crystal  theory  remark  hole barrier [eV]
In3Rh on amorphous HfSiO4  r2SCAN with HSE06 band edges  a learned potential made the glass; doubtful  4.512
a-Ge₀.₇Al₀.₃O₁.₈₅/4H-SiC  r2SCAN with hybrid band edges  a learned potential made the glass  3.627
crystalline Ir electrode on a-ZrO₂, with 4.5 interfacial O atoms per nm²  r2SCAN with HSE06 band edges  a learned potential made the glass; doubtful  2.56
Nb₃Zr electrode on a-Al₂O₃  r2SCAN with HSE06 band edges  a learned potential made the glass; doubtful  4.636
Al₃W electrode on a-Al₂O₃  r2SCAN with HSE06 band edges  a learned potential made the glass; doubtful  4.553
largely disordered BaOs electrode on a-Al₂O₃, with 2 interfacial O atoms per nm²  r2SCAN with HSE06 band edges  a learned potential made the glass; doubtful  5.274
crystalline TiZrC2 on amorphous HfO2 with 4.5 O/nm² between them  r2SCAN with HSE06 band edges  a learned potential made the glass; doubtful  4.484
PdZr electrode on a-SiO₂  r2SCAN with HSE06 band edges  a learned potential made the glass; doubtful  5.406
a-Ti₀.₇Hf₀.₃O₂/4H-SiC  r2SCAN with hybrid band edges  a learned potential made the glass  2.001
amorphous B2Ti2O7 on GaN  r2SCAN with hybrid band edges  a learned potential made the glass  1.607
amorphous Ti0.9Hf0.1O1.22N0.52 on GaN  r2SCAN with hybrid band edges  a learned potential made the glass  -0.019
CoNb electrode on a-ZrO₂  r2SCAN with HSE06 band edges  a learned potential made the glass; doubtful  3.948
largely disordered Cd₃Pd electrode on a-HfO₂, with 2 interfacial O atoms per nm²  r2SCAN with HSE06 band edges  a learned potential made the glass; doubtful  3.435
AlV electrode on a-ZrO₂  r2SCAN with HSE06 band edges  a learned potential made the glass; doubtful  4.081
crystalline CuNi electrode on a-ZrO₂  r2SCAN with HSE06 band edges  a learned potential made the glass; doubtful  3.232
single-layer BiOI in contact with ZrC(100)  r2SCAN+rVV10 with HSE06 band edges  this method failed a lab check: a barrier's change between two contacts, against spectra  2.501
Sb electrode on a-Al₂O₃  r2SCAN with HSE06 band edges  a learned potential made the glass; doubtful  3.965
amorphous Sr0.7Sc0.3O1.15 on GaN  r2SCAN with hybrid band edges  a learned potential made the glass  0.034
largely disordered RuZr electrode on a-HfSiO₄, with 2 interfacial O atoms per nm²  r2SCAN with HSE06 band edges  a learned potential made the glass; doubtful  4.47
amorphous Ga0.8Ti0.2O1.6 on 4H-SiC  r2SCAN with hybrid band edges  a learned potential made the glass  2.274
a-Nd₀.₆Ta₀.₄O₁.₁₆N₀.₅/GaN  r2SCAN with hybrid band edges  a learned potential made the glass; 4f levels left out  -0.119
crystalline W₃Be electrode on a-ZrO₂, with 2 interfacial O atoms per nm²  r2SCAN with HSE06 band edges  a learned potential made the glass; doubtful  3.891
crystalline W₃Zr electrode on a-HfO₂, with 2 interfacial O atoms per nm²  r2SCAN with HSE06 band edges  a learned potential made the glass; doubtful  3.908
crystalline Pt₃Al electrode on a-Al₂O₃  r2SCAN with HSE06 band edges  a learned potential made the glass; doubtful  3.562
Cu₃Os electrode on a-Al₂O₃  r2SCAN with HSE06 band edges  a learned potential made the glass; doubtful  4.267
crystalline W₃Tc electrode on a-HfO₂, with 2 interfacial O atoms per nm²  r2SCAN with HSE06 band edges  a learned potential made the glass; doubtful  3.84
NbNi electrode on a-SiO₂  r2SCAN with HSE06 band edges  a learned potential made the glass; doubtful  5.129
CdCo on amorphous SiO2  r2SCAN with HSE06 band edges  a learned potential made the glass; doubtful  5.399
largely disordered LuNb electrode on a-HfO₂, with 2 interfacial O atoms per nm²  r2SCAN with HSE06 band edges  a learned potential made the glass; doubtful  4.504
a-Al₀.₅B₀.₅O₀.₉₁N₀.₃₉/4H-SiC  r2SCAN with hybrid band edges  a learned potential made the glass  2.272
Nb₃V electrode on a-ZrO₂  r2SCAN with HSE06 band edges  a learned potential made the glass; doubtful  3.983
crystalline Ta₃Pt electrode on a-Al₂O₃, with 2 interfacial O atoms per nm²  r2SCAN with HSE06 band edges  a learned potential made the glass; doubtful  4.175